Computed values

With r2SCAN+rVV10, we obtain for Ag2CdSnS4 (space group Pmn21) an E_above_hull of 8 meV per atom, an E_coh per atom of 3.37 eV/atom, a density of 4.94 g/cm^3 and a ΔHf (incl. SOC) of -0.435 eV/atom. Experiment gives Ag2CdSnS4 (orthorhombic) a density of 4.9521 g/cm³ (X-ray density). Experiment gives Ag2CdSnS4 (phase not stated) a formation enthalpy of -383.3 kJ/mol (298 K). Calculations on ZnTaO3F (space group P-1) with r2SCAN yield an E_above_hull of 33 meV per atom, an E_coh per atom of 5.85 eV/atom, a density of 6.81 g/cm^3 and a ΔHf (incl. SOC) of -2.707 eV/atom.